Computed values

[r2SCAN meta-GGA] Ca2SnBi4 in I4/mmm, No. 139, neutral V_Bi, 28-atom cell: average outward breathing displacement of the defect's nearest neighbours = -0.019 Å, maximum host-atom displacement Δr_max = 0.104 Å